First-principles data

At the RPBE level, the migration of a substitutional Ir impurity atom into a neighboring V_Ta in Ta [Im-3m] (2.86 Å hop along (0.5, 0.5, 0.5) in fractional coordinates) (remark: not checked against measurements) shows a saddle-point energy relative to the initial state of 1.35 eV.
According to transition-state theory on r2SCAN+rVV10, the reaction O-H* + Hf(MeCp)2Me(OMe) → O-Hf(MeCp)2Me* + MeOH (Hf(MeCp)2Me(OMe) = methoxo(methyl)bis(methylcyclopentadienyl)hafnium) on model SiOCH: methylated a-SiO2, 2.8 Si-CH3 nm⁻², 1.4 OH nm⁻² (cell footprint 1.45 nm², gas pressure set to 10 Pa) (remark: this method missed its lab check on sticking probabilities; one patch of a glass that a learned potential made; the slab may have a lower form) has an Arrhenius parameter Ea for the rate constant from the adsorbed state at 250 °C of 0.49 eV, a base-10 logarithm of the Arrhenius A factor for reaction from the adsorbed precursor state in s⁻¹ at 250 °C of 12.1, a log10 of the first-order rate constant for reaction of the adsorbed species, in s⁻¹, at 250 °C of 7.4, a log10 of the back-reaction rate constant in s⁻¹ at 250 °C of 11.7 and a log10 of the reactive sticking coefficient at 250 °C of -3.6.